First-principles data

Within r2SCAN, the titanium bismuth aluminum oxide Ti2BiAlO6 (P4/mmm) (remark: doubtful) is found to have an average DOS within approximately ±0.2 eV of the Fermi level of 0.056 states/eV per atom.
Within PBE+D3, GeHg2SnO5 (P3m1) (at 4.5 GPa) is found to have an average DOS within approximately ±0.2 eV of the Fermi level of 0.156 states/eV per atom.
the indium aluminum nitride In2AlN3 (R3) was studied in r2SCAN, where its electron effective mass equals 0.14 m_0.
CrZn3As2Cl2 (Cmm2) (+2.25% shear, axes [010] and [001]) was studied in PBEsol, where its magnetic moment per atom equals 0.50 μB per atom.
Within LDA, Ti2CSi (Pmmn) (lattice fixed to that of Zr2CSi) is found to have an average DOS within approximately ±0.2 eV of the Fermi level of 0.537 states/eV per atom.
Within r2SCAN, intermetallic PtCu5Al6 (Pmmm) is found to have an E_f of -0.34 eV per atom.
Pb2ZrTiO6 (I4mm) (-0.75% biaxial strain in the (001) plane) was studied in PBEsol (remark: without LO-TO splitting), where its ω_max(Γ) equals 806 cm^-1.
Within PBE, WC-type NbN (P-6m2) (+2% uniaxial strain along [0001], other dimensions held) is found to have an average DOS within approximately ±0.2 eV of the Fermi level of 0.103 states/eV per atom.
rock-salt LiCl (Fm-3m) (+2% biaxial strain in the (001) plane, other dimensions held) was studied in r2SCAN, where its E_strained − E_unstrained equals 3.191 meV atom⁻¹ and its average in-plane stress (tensile positive) equals 1.444 GPa.
intermetallic RuPdSn8 (I-4c2) was studied in PBEsol, where its V/N equals 22.9 Å3/atom.
the titanium zirconium niobium silicide TiZr2NbSi4 (Pmmm) was studied in LDA, where its average DOS within approximately ±0.2 eV of the Fermi level equals 0.531 states/eV per atom.
Within PBE, the zirconium chromium boride Zr2CrB2 (P4/mbm) (spin-restricted) is found to have an average DOS within approximately ±0.2 eV of the Fermi level of 0.720 states/eV per atom and an energy relative to the FM-initialized state of 13.47 meV per Cr atom.
Within PBE, the thallium chloride TlCl (Fm-3m) (+0.75% shear, axes [110] and [001]) is found to have an average ε∞ of 4.081 and a wavenumber of the lowest-lying optical phonon at the Brillouin zone centre (negative if imaginary) of 62.93 cm^-1. Experimentally, unstrained TlCl (Pm-3m) has an electronic permittivity of 5.1 (square of refractive index).
Within PBE+D3, ZnTe (F-43m) (-1% biaxial strain in the (001) plane) is found to have an E_strained − E_unstrained of 1.151 meV atom⁻¹ and an average in-plane stress (tensile positive) of -0.653 GPa.
A 2D form of CrPS4 was studied in HSE03, where its largest atomic spin magnetic moment equals 2.969 μB.
CoCu (P-6m2) (-1.6% biaxial strain in the (11-20) plane) was studied in LDA, where its magnetic moment per atom equals 0.71 μB per atom.
Within rVV10, HfSi3C2Ge2 (P3m1) is found to have an E_f of 0.18 eV per atom.
Cd4S2TeSe (P1) was studied in PBEsol, where its harmonic mean of the directional hole effective masses equals 0.191 m_0 and its ΔE relative to the Pm ordered structure (46% unlike pairs) equals 4.457 meV atom⁻¹.
Within r2SCAN, intermetallic MgPb (Pmma) is found to have an average Fermi velocity of 12.04 10⁵ m/s.
Within PBE+D3(BJ), SbNbAs2Cl2 (P-6m2) is found to have an E_f of -0.23 eV per atom.
beta1-PdZn (under uniaxial strain of +2% in the [100] direction) was studied in MACE-MPA-0 (machine-learned potential), where its wavenumber of the lowest-lying optical phonon at the Brillouin zone centre (negative if imaginary) equals 151.4 cm^-1.
gamma-Sn3N4 (pressure: 3 GPa) was studied in PBEsol, where its computed energy gap equals 0.69 eV. In the lab, Sn3N4 (γ, spinel, Fd-3m) at ambient pressure shows a band gap of 1.55 eV.
Within PBEsol, the indium sodium oxide InNaO (P4/mmm) is found to have a V/N of 16.6 Å3/atom.
the hafnium zirconium sulfide Hf3ZrS8 (C2/m) (under uniaxial strain of +1% in the [001] direction) was studied in PBE+D3(BJ) (remark: doubtful), where its electron effective mass equals 0.57 m_0.